hexagonal BiLuF$_{6}$ [P$\bar{6}$] / r2SCAN meta-GGA / density: 7.46 g/cm³ / energy above competing phases: 30 meV/atom / cohesive energy: 4.96 eV/atom